1. a-In–Ga–Zn–O with cation ratio In:Ga:Zn = 2:2:1, O atom (of a hydroxyl; neighbours Ga at 1.97 Å (which has 5 O), Ga at 1.99 Å (5 O), Zn at 2.37 Å (5 O); H at 0.990 Å; 0.99 Å from the defect) at interstitial H (charge +1; as a hydroxyl; nearest metals Ga at 2.3 Å, Ga at 2.5 Å, Ga at 2.5 Å, In at 2.6 Å and Zn at 3.0 Å), spectral broadening 1 eV, measured ZnO peak used as the energy calibration standard: LAK with a full core hole on r2SCAN geometries (remark: such values missed their lab check; a learned potential made the glass) onset of the O K-edge absorption (where the cross-section reaches 0.25 Mb) 534.31 eV, centroid of the O K-edge absorption (over 528 to 548 eV) 539.93 eV, peak energy of the O K-edge absorption (1st of 2 peaks) 536.8 eV, peak energy of the O K-edge absorption (2nd of 2 peaks) 546.6 eV
2. amorphous In-Ga oxide (In:Ga = 2:1), O atom (neighbours Ga at 1.89 Å (which has 5 O), In at 2.11 Å (5 O), In at 2.27 Å (6 O), In at 2.40 Å (6 O)), defect-free, quenched sample 8, 1 eV broadening, energy scale calibrated to ZnO's measured peak: LAK with a full core hole on r2SCAN geometries (remark: such values missed their lab check; a learned potential made the glass) onset of the O K-edge absorption (where the cross-section reaches 0.25 Mb) 531.88 eV, centroid of the O K-edge absorption (over 528 to 548 eV) 538.48 eV, peak energy of the O K-edge absorption (1st of 3 peaks) 534.7 eV, peak energy of the O K-edge absorption (2nd of 3 peaks) 536.9 eV, peak energy of the O K-edge absorption (3rd of 3 peaks) 538.8 eV
3. Ga-Zn-O in the amorphous phase (Ga:Zn at. ratio 1:1), O atom (neighbours Ga at 1.87 Å (which has 4 O), Zn at 1.97 Å (4 O), Zn at 2.05 Å (4 O), Zn at 2.07 Å (4 O)), non-defective cell, melt-quench realization 7, spectrum broadened by 1 eV, photon energies calibrated using the experimental ZnO peak: r2SCAN with a full core hole (remark: such values missed their lab check; a learned potential made the glass) onset of the O K-edge absorption (where the cross-section reaches 0.25 Mb) 532.83 eV, centroid of the O K-edge absorption (over 528 to 548 eV) 538.47 eV, peak energy of the O K-edge absorption (the only peak) 536.7 eV
4. a-In–Ga–Zn–O with cation ratio In:Ga:Zn = 3:1:2, O atom (neighbours In at 2.09 Å (which has 5 O), In at 2.10 Å (5 O), In at 2.15 Å (5 O)), non-defective cell, melt-quench realization 6, spectrum broadened by 1 eV, photon energies calibrated using the experimental ZnO peak: LAK with a full core hole on r2SCAN geometries (remark: such values missed their lab check; a learned potential made the glass) onset of the O K-edge absorption (where the cross-section reaches 0.25 Mb) 531.16 eV, centroid of the O K-edge absorption (over 528 to 548 eV) 538.05 eV, peak energy of the O K-edge absorption (1st of 5 peaks) 532.6 eV, peak energy of the O K-edge absorption (2nd of 5 peaks) 535.4 eV, peak energy of the O K-edge absorption (3rd of 5 peaks) 538.4 eV, peak energy of the O K-edge absorption (4th of 5 peaks) 542.2 eV
5. a-In–Ga–Zn–O with cation ratio In:Ga:Zn = 2:3:1, O atom (neighbours Ga at 1.90 Å (which has 5 O), Ga at 1.99 Å (5 O), In at 2.22 Å (6 O), In at 2.37 Å (6 O)), non-defective cell, melt-quench realization 2, spectrum broadened by 1 eV, photon energies calibrated using the experimental ZnO peak: r2SCAN with a full core hole (remark: such values missed their lab check; a learned potential made the glass) onset of the O K-edge absorption (where the cross-section reaches 0.25 Mb) 532.63 eV, centroid of the O K-edge absorption (over 528 to 548 eV) 538.69 eV, peak energy of the O K-edge absorption (1st of 3 peaks) 534.1 eV, peak energy of the O K-edge absorption (2nd of 3 peaks) 538.4 eV, peak energy of the O K-edge absorption (3rd of 3 peaks) 543.2 eV
6. Ga-Zn-O in the amorphous phase (Ga:Zn at. ratio 5:1), O atom (neighbours Ga at 1.87 Å (which has 5 O), Ga at 1.95 Å (6 O), Ga at 1.98 Å (5 O), Ga at 2.34 Å (4 O); 3.74 Å from the defect) at an O vacancy (charge 0; the missing O was bonded to 3 Ga; nearest metals Ga at 1.5 Å, Ga at 1.6 Å, Ga at 2.2 Å, Ga at 3.1 Å and Zn at 3.5 Å), spectral broadening 1 eV, measured ZnO peak used as the energy calibration standard: LAK with a full core hole on r2SCAN geometries (remark: such values missed their lab check; a learned potential made the glass) onset of the O K-edge absorption (where the cross-section reaches 0.25 Mb) 532.78 eV, centroid of the O K-edge absorption (over 528 to 548 eV) 539.16 eV, peak energy of the O K-edge absorption (1st of 3 peaks) 534.7 eV, peak energy of the O K-edge absorption (2nd of 3 peaks) 539.5 eV, peak energy of the O K-edge absorption (3rd of 3 peaks) 545.8 eV
7. InGaZnO4 (amorphous, quench rate = 3 K/ps), O atom (neighbours Ga at 1.87 Å (which has 4 O), Ga at 1.88 Å (4 O), In at 2.21 Å (5 O)), non-defective cell, melt-quench realization 6, spectrum broadened by 1 eV, photon energies calibrated using the experimental ZnO peak: LAK with a full core hole on r2SCAN geometries (remark: such values missed their lab check; a learned potential made the glass) onset of the O K-edge absorption (where the cross-section reaches 0.25 Mb) 532.23 eV, centroid of the O K-edge absorption (over 528 to 548 eV) 538.54 eV, peak energy of the O K-edge absorption (1st of 3 peaks) 533.9 eV, peak energy of the O K-edge absorption (2nd of 3 peaks) 535.7 eV, peak energy of the O K-edge absorption (3rd of 3 peaks) 538.7 eV
8. amorphous In2O3, O atom (neighbours In at 2.10 Å (which has 4 O), In at 2.17 Å (5 O), In at 2.24 Å (6 O), In at 2.41 Å (5 O); 2.57 Å from the defect) at an O vacancy (charge +2; the missing O was bonded to 3 In; nearest metals In at 2.2 Å, In at 2.4 Å, In at 2.6 Å, In at 3.0 Å and In at 3.4 Å), 1 eV broadening, energy scale calibrated to ZnO's measured peak: LAK with a full core hole on r2SCAN geometries (remark: such values missed their lab check; a learned potential made the glass) onset of the O K-edge absorption (where the cross-section reaches 0.25 Mb) 531.50 eV, centroid of the O K-edge absorption (over 528 to 548 eV) 537.75 eV, peak energy of the O K-edge absorption (the only peak) 533.3 eV
9. Ga-Zn-O in the amorphous phase (Ga:Zn at. ratio 1:2), O atom (neighbours Ga at 1.80 Å (which has 4 O), Zn at 2.02 Å (4 O), Zn at 2.02 Å (5 O)), non-defective cell, melt-quench realization 2, spectrum broadened by 1 eV, photon energies calibrated using the experimental ZnO peak: LAK with a full core hole on r2SCAN geometries (remark: such values missed their lab check; a learned potential made the glass) onset of the O K-edge absorption (where the cross-section reaches 0.25 Mb) 532.04 eV, centroid of the O K-edge absorption (over 528 to 548 eV) 538.32 eV, peak energy of the O K-edge absorption (1st of 3 peaks) 534.1 eV, peak energy of the O K-edge absorption (2nd of 3 peaks) 537.2 eV, peak energy of the O K-edge absorption (3rd of 3 peaks) 544.7 eV
10. In-Ga-O in the amorphous phase (In:Ga at. ratio 1:2), O atom (neighbours Ga at 1.82 Å (which has 4 O), In at 2.17 Å (5 O), Ga at 2.17 Å (5 O), In at 2.29 Å (6 O)), non-defective cell, melt-quench realization 6, spectrum broadened by 1 eV, photon energies calibrated using the experimental ZnO peak: LAK with a full core hole on r2SCAN geometries (remark: such values missed their lab check; a learned potential made the glass) onset of the O K-edge absorption (where the cross-section reaches 0.25 Mb) 532.12 eV, centroid of the O K-edge absorption (over 528 to 548 eV) 538.57 eV, peak energy of the O K-edge absorption (1st of 2 peaks) 533.9 eV, peak energy of the O K-edge absorption (2nd of 2 peaks) 537.9 eV
11. In-Ga-O in the amorphous phase (In:Ga at. ratio 3:1), O atom (of a hydroxyl; neighbours In at 2.19 Å (which has 5 O), In at 2.21 Å (6 O); H at 0.972 Å; 0.97 Å from the defect) at interstitial H (charge +1; as a hydroxyl; nearest metals In at 2.4 Å, In at 2.6 Å, Ga at 2.8 Å, In at 2.8 Å and In at 3.0 Å), spectral broadening 1 eV, measured ZnO peak used as the energy calibration standard: LAK with a full core hole on r2SCAN geometries (remark: such values missed their lab check; a learned potential made the glass; includes a lasting rearrangement of the glass) onset of the O K-edge absorption (where the cross-section reaches 0.25 Mb) 533.17 eV, centroid of the O K-edge absorption (over 528 to 548 eV) 539.06 eV, peak energy of the O K-edge absorption (1st of 2 peaks) 535.4 eV, peak energy of the O K-edge absorption (2nd of 2 peaks) 538.3 eV
12. a-In–Ga–Zn–O with cation ratio In:Ga:Zn = 2:1:3, O atom (neighbours Zn at 1.93 Å (which has 4 O), Zn at 1.93 Å (4 O), Zn at 1.93 Å (4 O)), non-defective cell, melt-quench realization 2, spectrum broadened by 1 eV, photon energies calibrated using the experimental ZnO peak: LAK with a full core hole on r2SCAN geometries (remark: such values missed their lab check; a learned potential made the glass) onset of the O K-edge absorption (where the cross-section reaches 0.25 Mb) 531.54 eV, centroid of the O K-edge absorption (over 528 to 548 eV) 538.35 eV, peak energy of the O K-edge absorption (1st of 2 peaks) 536.7 eV, peak energy of the O K-edge absorption (2nd of 2 peaks) 540.3 eV
13. In-Ga-O in the amorphous phase (In:Ga at. ratio 1:5), O atom (neighbours Ga at 1.89 Å (which has 5 O), Ga at 1.93 Å (5 O), In at 2.05 Å (5 O)), defect-free cell from quench 3, reconstructed into a lower-energy geometry, 1 eV spectral smearing, energy scale anchored to the experimental peak of ZnO: r2SCAN with half a core hole (remark: such values missed their lab check; a learned potential made the glass) onset of the O K-edge absorption (where the cross-section reaches 0.25 Mb) 532.29 eV, centroid of the O K-edge absorption (over 528 to 548 eV) 539.55 eV, peak energy of the O K-edge absorption (1st of 3 peaks) 534.4 eV, peak energy of the O K-edge absorption (2nd of 3 peaks) 540.3 eV, peak energy of the O K-edge absorption (3rd of 3 peaks) 542.2 eV
14. In-Zn-O in the amorphous phase (In:Zn at. ratio 5:1), O atom (neighbours In at 2.07 Å (which has 5 O), In at 2.13 Å (5 O), In at 2.13 Å (5 O), In at 2.22 Å (5 O)), non-defective cell, melt-quench realization 7, spectrum broadened by 1 eV, photon energies calibrated using the experimental ZnO peak: r2SCAN with a full core hole (remark: such values missed their lab check; a learned potential made the glass) onset of the O K-edge absorption (where the cross-section reaches 0.25 Mb) 531.87 eV, centroid of the O K-edge absorption (over 528 to 548 eV) 538.65 eV, peak energy of the O K-edge absorption (1st of 3 peaks) 533.5 eV, peak energy of the O K-edge absorption (2nd of 3 peaks) 538.2 eV, peak energy of the O K-edge absorption (3rd of 3 peaks) 540.1 eV
15. a-In–Ga–Zn–O with cation ratio In:Ga:Zn = 1:2:1, O atom (neighbours Ga at 1.85 Å (which has 4 O), Zn at 1.96 Å (4 O), In at 2.21 Å (6 O)), non-defective cell, melt-quench realization 7, spectrum broadened by 1 eV, photon energies calibrated using the experimental ZnO peak: LAK with a full core hole on r2SCAN geometries (remark: such values missed their lab check; a learned potential made the glass) onset of the O K-edge absorption (where the cross-section reaches 0.25 Mb) 532.19 eV, centroid of the O K-edge absorption (over 528 to 548 eV) 538.12 eV, peak energy of the O K-edge absorption (1st of 2 peaks) 534.5 eV, peak energy of the O K-edge absorption (2nd of 2 peaks) 536.8 eV
16. a-In–Ga–Zn–O with cation ratio In:Ga:Zn = 5:1:6, O atom (neighbours Zn at 1.97 Å (which has 4 O), In at 2.20 Å (3 O), In at 2.23 Å (6 O), In at 2.41 Å (6 O); 2.62 Å from the defect) at an O vacancy (charge 0; the missing O was bonded to 1 In and 2 Zn; nearest metals In at 1.3 Å, Zn at 1.7 Å, Zn at 2.7 Å, Zn at 2.8 Å and Zn at 3.2 Å), spectral broadening 1 eV, measured ZnO peak used as the energy calibration standard: r2SCAN with half a core hole (remark: such values missed their lab check; a learned potential made the glass; includes a lasting rearrangement of the glass) onset of the O K-edge absorption (where the cross-section reaches 0.25 Mb) 531.44 eV, centroid of the O K-edge absorption (over 528 to 548 eV) 537.85 eV, peak energy of the O K-edge absorption (1st of 3 peaks) 533.7 eV, peak energy of the O K-edge absorption (2nd of 3 peaks) 536.8 eV, peak energy of the O K-edge absorption (3rd of 3 peaks) 545.9 eV
17. amorphous Ga-Zn oxide (Ga:Zn = 2:1), O atom (neighbours Ga at 1.81 Å (which has 4 O), Zn at 1.91 Å (4 O), Zn at 1.94 Å (4 O)), defect-free, quenched sample 1, 1 eV broadening, energy scale calibrated to ZnO's measured peak: r2SCAN with half a core hole (remark: such values missed their lab check; a learned potential made the glass) onset of the O K-edge absorption (where the cross-section reaches 0.25 Mb) 532.42 eV, centroid of the O K-edge absorption (over 528 to 548 eV) 539.14 eV, peak energy of the O K-edge absorption (1st of 2 peaks) 536.8 eV, peak energy of the O K-edge absorption (2nd of 2 peaks) 545.5 eV
18. In-Zn-O in the amorphous phase (In:Zn at. ratio 1:1), O atom (neighbours Zn at 1.91 Å (which has 4 O), Zn at 2.00 Å (4 O), Zn at 2.01 Å (4 O), In at 2.13 Å (4 O); 2.89 Å from the defect) at an O vacancy (charge 0; the missing O was bonded to 1 In and 2 Zn; nearest metals Zn at 1.4 Å, Zn at 1.7 Å, In at 1.9 Å, Zn at 3.4 Å and Zn at 3.5 Å), spectral broadening 1 eV, measured ZnO peak used as the energy calibration standard: LAK with a full core hole on r2SCAN geometries (remark: such values missed their lab check; a learned potential made the glass) onset of the O K-edge absorption (where the cross-section reaches 0.25 Mb) 532.30 eV, centroid of the O K-edge absorption (over 528 to 548 eV) 538.62 eV, peak energy of the O K-edge absorption (1st of 2 peaks) 534.7 eV, peak energy of the O K-edge absorption (2nd of 2 peaks) 537.5 eV
19. a-In–Ga–Zn–O with cation ratio In:Ga:Zn = 3:2:1, O atom (neighbours Ga at 1.87 Å (which has 4 O), In at 2.08 Å (5 O), Zn at 2.08 Å (5 O), In at 2.20 Å (6 O)), non-defective cell, melt-quench realization 8, spectrum broadened by 1 eV, photon energies calibrated using the experimental ZnO peak: r2SCAN with a full core hole (remark: such values missed their lab check; a learned potential made the glass) onset of the O K-edge absorption (where the cross-section reaches 0.25 Mb) 532.63 eV, centroid of the O K-edge absorption (over 528 to 548 eV) 538.60 eV, peak energy of the O K-edge absorption (1st of 2 peaks) 536.0 eV, peak energy of the O K-edge absorption (2nd of 2 peaks) 543.2 eV
20. amorphous In-Zn oxide (In:Zn = 2:1), O atom (neighbours Zn at 2.02 Å (which has 4 O), In at 2.06 Å (5 O), In at 2.16 Å (4 O), In at 2.24 Å (6 O)), defect-free, quenched sample 1, 1 eV broadening, energy scale calibrated to ZnO's measured peak: LAK with a full core hole on r2SCAN geometries (remark: such values missed their lab check; a learned potential made the glass) onset of the O K-edge absorption (where the cross-section reaches 0.25 Mb) 531.61 eV, centroid of the O K-edge absorption (over 528 to 548 eV) 538.32 eV, peak energy of the O K-edge absorption (1st of 3 peaks) 534.1 eV, peak energy of the O K-edge absorption (2nd of 3 peaks) 537.2 eV, peak energy of the O K-edge absorption (3rd of 3 peaks) 539.4 eV
21. a-In–Ga–Zn–O with cation ratio In:Ga:Zn = 1:4:1, O atom (neighbours Ga at 1.81 Å (which has 5 O), Ga at 1.89 Å (5 O), Ga at 1.95 Å (5 O)), non-defective cell, melt-quench realization 8, spectrum broadened by 1 eV, photon energies calibrated using the experimental ZnO peak: LAK with a full core hole on r2SCAN geometries (remark: such values missed their lab check; a learned potential made the glass) onset of the O K-edge absorption (where the cross-section reaches 0.25 Mb) 532.59 eV, centroid of the O K-edge absorption (over 528 to 548 eV) 539.33 eV, peak energy of the O K-edge absorption (1st of 3 peaks) 534.1 eV, peak energy of the O K-edge absorption (2nd of 3 peaks) 538.4 eV, peak energy of the O K-edge absorption (3rd of 3 peaks) 540.8 eV
22. a-In–Ga–Zn–O with cation ratio In:Ga:Zn = 3:1:1, O atom (neighbours Ga at 1.89 Å (which has 5 O), Zn at 2.00 Å (4 O), In at 2.09 Å (6 O)), non-defective cell, melt-quench realization 6, spectrum broadened by 1 eV, photon energies calibrated using the experimental ZnO peak: r2SCAN with half a core hole (remark: such values missed their lab check; a learned potential made the glass) onset of the O K-edge absorption (where the cross-section reaches 0.25 Mb) 531.55 eV, centroid of the O K-edge absorption (over 528 to 548 eV) 538.60 eV, peak energy of the O K-edge absorption (1st of 3 peaks) 533.9 eV, peak energy of the O K-edge absorption (2nd of 3 peaks) 538.5 eV, peak energy of the O K-edge absorption (3rd of 3 peaks) 543.4 eV
23. Ga-Zn-O in the amorphous phase (Ga:Zn at. ratio 1:5), O atom (neighbours Ga at 1.84 Å (which has 3 O), Zn at 1.98 Å (4 O), Zn at 2.01 Å (4 O), Zn at 2.26 Å (5 O); 2.86 Å from the defect) at an O vacancy (charge 0; the missing O was bonded to 2 Ga and 1 Zn; nearest metals Ga at 1.4 Å, Ga at 1.6 Å, Zn at 1.7 Å, Zn at 3.3 Å and Zn at 3.4 Å), spectral broadening 1 eV, measured ZnO peak used as the energy calibration standard: LAK with a full core hole on r2SCAN geometries (remark: such values missed their lab check; a learned potential made the glass) onset of the O K-edge absorption (where the cross-section reaches 0.25 Mb) 531.86 eV, centroid of the O K-edge absorption (over 528 to 548 eV) 538.54 eV, peak energy of the O K-edge absorption (1st of 2 peaks) 534.6 eV, peak energy of the O K-edge absorption (2nd of 2 peaks) 538.5 eV
24. a-In–Ga–Zn–O with cation ratio In:Ga:Zn = 1:3:2, O atom (neighbours Ga at 1.92 Å (which has 4 O), Ga at 2.02 Å (4 O), Zn at 2.04 Å (4 O), Zn at 2.14 Å (4 O)), non-defective cell, melt-quench realization 8, spectrum broadened by 1 eV, photon energies calibrated using the experimental ZnO peak: r2SCAN with half a core hole (remark: such values missed their lab check; a learned potential made the glass) onset of the O K-edge absorption (where the cross-section reaches 0.25 Mb) 532.89 eV, centroid of the O K-edge absorption (over 528 to 548 eV) 538.61 eV, peak energy of the O K-edge absorption (1st of 2 peaks) 535.1 eV, peak energy of the O K-edge absorption (2nd of 2 peaks) 544.2 eV